{"compound": "a-SiO2 slab with 4.1 surface OH per nm²", "system": "reaction O-H* + Si(nPr)Cl3 → O-Si(nPr)Cl2* + HCl (Si(nPr)Cl3 = trichloro(propyl)silane), 1.45 nm² surface unit cell, gas-phase pressure of 10 Pa", "method": "transition-state theory on HSE06-D3(BJ)//r²SCAN+rVV10", "remark": "r2SCAN+rVV10 missed its lab check on sticking probabilities; one patch of a glass that a learned potential made; the slab has a lower form", "lg(r_net / s⁻¹) per site, competing pathways excluded, T = 150 °C": -7.9, "lg(r_net / s⁻¹) per site, competing pathways excluded, T = 250 °C": -6.8, "lg(r_net / s⁻¹) per site, competing pathways excluded, T = 350 °C": -6.1, "lg(r_net / s⁻¹) per site, competing pathways excluded, T = 450 °C": -5.5}
{"compound": "amorphous Si3N4 with 4.3 NH2 and 4.3 NH per nm²", "system": "reaction [C11H19O2]* + Ru(EtCp)2 → EtCp* + [C11H19O2]Ru(EtCp) (Ru(EtCp)2 = bis(ethylcyclopentadienyl)ruthenium) at a full inhibitor layer of 2,2,6,6-tetramethyl-3,5-heptanedione (enol) (bound by Hthd + NH2* → C11H19O2* + NH3; 1.7 per nm²), 1.16 nm² cell, gas at 10 Pa", "method": "transition-state theory on r²SCAN+rVV10", "remark": "not checked against measurements; from a constrained structure, not a true saddle; its edge-sharing tetrahedra may be unusually reactive; one patch of a glass that a learned potential made; the final products' energy is unknown; the slab has a lower form; with estimated vibrations", "lg(r_net / s⁻¹) per site, competing pathways excluded, T = 150 °C": -118.3, "lg(r_net / s⁻¹) per site, competing pathways excluded, T = 250 °C": -96.0, "lg(r_net / s⁻¹) per site, competing pathways excluded, T = 350 °C": -80.8}